When the initial uptake of (benzene)(1,3-cyclohexadiene)ruthenium after the inhibitor aniline (100 Pa; a layer with a one-molecule gap in each cell wherever it stays) on clean Ru(0001) compared with amorphous SiO2 with an OH density of 4.1 nm⁻² (precursor at 10 Pa) is calculated with transition-state theory on rev-vdW-DF2//r²SCAN+rVV10 (no better than guessing on published processes) (remark: this method missed its lab check on sticking probabilities; first steps on ideal surfaces, not a film's selectivity; one patch of a glass that a learned potential made; the limits are for a further step that takes 1 s or no time; the slab has a lower form; this approach missed its lab check on selectivity; uptake on Ru(0001) may be too high; uptake on SiO2 may be too low), the lower bound on log10(r_uptake on Ru(0001) / r_uptake on SiO2) at 150 °C is 2.7, the lower bound on log10(r_uptake on Ru(0001) / r_uptake on SiO2) at 250 °C is 3.2, the lower bound on log10(r_uptake on Ru(0001) / r_uptake on SiO2) at 350 °C is 3.6, the log10(uptake rate on Ru(0001) / uptake rate on SiO2) at 150 °C, upper limit is 6.0, the log10(uptake rate on Ru(0001) / uptake rate on SiO2) at 250 °C, upper limit is 8.6 and the log10(uptake rate on Ru(0001) / uptake rate on SiO2) at 350 °C, upper limit is 10.3.